First-principles data

r²SCAN with HSE06 band edges predicts that Se on Sb's site in half-Heusler HfCoSb [F-43m] (in the growth that favours it most) (remark: further charges may be stable) has a defect formation energy at the valence band maximum (q = +1) of 0.35 eV and a defect formation energy at the valence band maximum (q = 0) of 1.79 eV.
r²SCAN+rVV10 with HSE06 band edges gives a Se dopant on an As site (Se<sub>As</sub>) in monoclinic Ge<sub>2</sub>SiAs<sub>3</sub> [C2/m, monoclinic] (site 4i at 0.34 0 0.33, in the growth that favours it most) a defect formation energy at the valence band maximum (q = +1) of 0.41 eV, a defect formation energy at the valence band maximum (q = 0) of 1.47 eV and a defect formation energy at the valence band maximum (q = -1) of 2.66 eV.
r²SCAN with HSE06 band edges predicts that a Mg dopant on a Pr site (Mg<sub>Pr</sub>) in aragonite-type praseodymium orthoborate (in the growth that favours it most) has a defect formation energy at the valence band maximum (q = +1) of 2.45 eV, a defect formation energy at the valence band maximum (q = 0) of 3.24 eV and a defect formation energy at the valence band maximum (q = -1) of 4.20 eV.
r²SCAN+rVV10 with HSE06 band edges gives a C dopant on a P site (C<sub>P</sub>) in monoclinic Sn<sub>2</sub>Ba<sub>3</sub>P<sub>4</sub> [P2<sub>1</sub>/c, monoclinic] (site 4e at 0.47 0.07 0.28, in the growth that favours it most) a defect formation energy at the valence band maximum (q = -1) of 3.60 eV.